Crystal  Symmetry  Case  Functional  Remark  Result
Ca2MgTe3  Immm, no. 71  -  DSH  -  calculated band gap 2.66 eV
HfZrO4  P4/nbm  -  HSE06 hybrid DFT  doubtful: the cell and its end members may not have kept one structure  energy of mixing from ZrO2 and HfO2 in the P4/nbm structure 0.410 meV/atom
TiRuSi  Pnma, no. 62  Ge_Si defect, 1 in every 8 substituted  r2SCAN meta-GGA  -  lattice constant a 6.123 Å; lattice constant b 3.981 Å; lattice constant c 7.141 Å; mean distance from the doped site to its 9 nearest neighbours 2.621 Å; change in volume per atom 0.605 %
TiVO4(1 1 0) surface  Pmma, no. 51  7.9 Å thick layer  HSE06 hybrid DFT  -  largest spin moment on one atom 1.400 μB